Computed values

a-InGaZnO4 at a low density of 5.53 g/cm³, O atom (bonded to 3 In and 1 Ga; 3.99 Å from the defect) at interstitial H (charge +1; as a hydroxyl; nearest metals Ga at 2.3 Å, Ga at 2.3 Å, Zn at 2.5 Å, In at 2.9 Å and In at 3.0 Å) by DFT (r2SCAN) (remark: not checked against measurements; a learned potential made the glass; includes a lasting rearrangement of the glass; without the cell's charged background, about 0.2 eV higher per unit of positive charge; with the core hole its sign may differ) -> initial-state O 1s core-level binding energy shift relative to the O average in the defect-free film 0.04 eV, O 1s binding energy shift in the initial-state approximation, relative to the same atom without the defect 0.08 eV